Simulation summary

Calculations on wurtzite SiC (initial structure: wurtzite) with PBE yield an energy relative to the P3m1 structure of 2.68 meV/atom.